Simulation summary

We ran optB88-vdW//rev-vdW-DF2 on the reaction Al(acac)Cl* → Al(acac)* + Cl* on Al/Cu-terminated η2-CuAl(001) (axes b < c < a) (acac: acetylacetonate) (remark: the same calculation in rev-vdW-DF2 missed its lab check) and found that its activation energy from the adsorbed reactant is 0.62 eV.